First-principles data

BaSrPCl [R3m] by GGA-PBEsol (remark: doubtful) => ⟨ε∞⟩ 5.780, mean κ_lat (T = 300 K) 1.625 W/(m·K), phonon thermal conductivity perpendicular to the c-axis at 300 K 2.038 W/(m·K), phonon thermal conductivity along the c-axis at 300 K 0.801 W/(m·K), mean κ_lat of the monoisotopic crystal at T = 300 K 1.633 W/(m·K), long-wavelength index of refraction (isotropic average) 2.404